Computed values

According to rMS-RPBEl, Sc2PdAg in P4/mmm, tetragonal has an average DOS within approximately ±0.2 eV of the Fermi level of 0.752 states/eV per atom and an average Fermi velocity of 5.107 10⁵ m/s.